r2SCAN+SOC predicts that rhombohedral LaPdGaAl (#160) has an electronic density of states near the Fermi level (within about 0.2 eV) of 0.596 states/eV per atom and an average v<sub>F</sub> of 4.203 10⁵ m/s.
GGA-PBEsol predicts that rhombohedral Sn<sub>4</sub>Bi<sub>2</sub>P (#166) has an electronic density of states near the Fermi level (within about 0.2 eV) of 0.451 states/eV per atom, a Hill-averaged shear modulus G<sub>H</sub> of 21.33 GPa, an E<sub>Hill</sub> of 55.92 GPa, a C<sub>11</sub> of 82.43 GPa, a C<sub>12</sub> of 37.27 GPa and a C<sub>13</sub> of 36.38 GPa.
LDA (VWN) gives the (111) surface of UAl3 (Pm-3m) (9.7 Å film) (remark: not the ground state) an electronic density of states near the Fermi level (within about 0.2 eV) of 1.886 states/eV per atom, a degree of spin polarisation around E<sub>F</sub> of 52.51 % and a maximum site-projected spin moment of 2.043 Bohr magnetons.
HSE gives the (110) surface of NbAu4 (I4/m) (9.0 Å film) an electronic density of states near the Fermi level (within about 0.2 eV) of 0.427 states/eV per atom.